At the r2SCAN+D3(BJ) level, a neutral rubidium monovacancy (V_Rb) in tetragonal Rb2NaNbOF5 [I4mm] (30-site supercell) (remark: doubtful: the average over energy may be far from the value at the Fermi level itself, and can even change the other way) shows a density of states N(E) averaged over approximately EF ± 0.4 eV of 0.288 states/eV per atom. At the DFT-PBEsol level, the orthorhombic Re3Ru(100) surface [Imm2] (5.5 Å thick film) shows a density of states N(E) averaged over approximately EF ± 0.2 eV of 0.963 states/eV per atom. According to hybrid DFT (HSE06), the orthorhombic PbClBr(110) surface [Pnma] (5.9 Å thick film) has an electron affinity χ of 2.99 eV. According to AK13, a silicon dopant on an arsenic site (Si_As) (site 2 of 5) in triclinic In4Al3P2As5 [P1] (1-in-10 replacement) has a calculated width of the largest electronic gap close to EF of 1.601 eV and a calculated gap between the highest occupied and lowest unoccupied levels of 0.000 eV.